First-principles data

At the PET-OMat-S+D3(BJ) (machine-learned potential) level, SnSSe (C2/m, no. 12) (-2.25% strain applied along the [010] axis) shows an E_strained − E_unstrained of 3.867 meV atom⁻¹ and a tension-positive uniaxial stress of -2.363 GPa.
At the PET-OMAD-S (machine-learned potential) level, PtGe3Se3Te (P4/mmm, no. 123) (-2% strain applied along the [110] axis) shows an E_strained − E_unstrained of 1.188 meV atom⁻¹ and a tension-positive uniaxial stress of -0.927 GPa.